{"formula": "melt-quenched amorphous Si–B–Ge–O (22.5 at.% Si, 10.5 at.% B, 2.1 at.% Ge and 64.9 at.% O)", "xc": "r2SCAN with HSE06's shift", "remark": "a learned potential made the glass", "theoretical Tauc gap [eV]": 7.07, "refractive index at 633 nm": 1.456}
{"formula": "melt-quenched amorphous GeAsSbTeSe (atomic ratio Ge:As:Sb:Te:Se = 18:13:23:37.7:8.3)", "xc": "HSE06", "remark": "a learned potential made the glass", "theoretical gap without tail states [eV]": 1.36}